Calculated properties

Task: estimate the hybrid DFT (HSE06) result for N_O–C_Al in alpha-Al₂O₃ (space group #167) (charge -1, spin 1/2, about C1 symmetry, nucleus: Al with 5 O at 1.87 to 1.99 Å and 1 N at 2.01 Å, 2.87 Å from the atom with the most spin) (remark: this charge is never the stable one; the sign means little, as η is near 1).
Answer: quadrupole coupling eQVzz/h of ²⁷Al -3.34 MHz and field-gradient asymmetry η 0.90

Task: estimate the r2SCAN on HSE06 geometries result for P on N's site in wurtzite AlN (space group P63mc) (charge +3, spin 1/2, about C1 symmetry, nucleus: Al with 4 N at 1.87 to 2.01 Å, 3.06 Å from the atom with the most spin) (remark: a lower, rearranged state exists).
Answer: quadrupole coupling eQVzz/h of ²⁷Al 10.3 MHz and net spin on the atom (in its Voronoi cell) 0.007 electrons